Calculated properties

Compound, Space group, System, Method, Remark, Zn 2p core-electron binding energy shift (ΔCEBE) relative to the pristine lattice [eV], Zn 2p initial-state CLS vs. defect-free bulk [eV], Final-state contribution to the Zn 2p core-level shift relative to the perfect crystal [eV]
InGaZnO4, P2/m, "Sn on Ga's site next to interstitial O, Ga and Zn ordered in rows, charge -1, atom: Zn with 6 O at 1.88 to 2.30 Å, 1.9 Å from the defect", r2SCAN ΔSCF, "such values missed their lab check, which had only other elements", -0.84, -0.82, -0.02